Simulation summary

| Formula | Case | Theory | Remark | Work function of the bare surface [eV] |
|---|---|---|---|---|
| bare (111)-oriented iridium surface | ordered monolayer of the carboxylic acid C5H10O2 (R-COOH → RCOO* + ½ H2, R = butyl), surface density 3.93 molecules per nm², 1 in each cell | optB88-vdW on rev-vdW-DF2 geometries | not checked against measurements; noisy by about 0.05 eV | 5.77 |
| bare Al(111) | ordered monolayer of the alkyne C6H10 (R-C≡CH → RCC* + ½ H2, R = butyl), 3.63 molecules per nm², 1 per cell | r2SCAN+rVV10 on rev-vdW-DF2 geometries | not checked against measurements | 4.17 |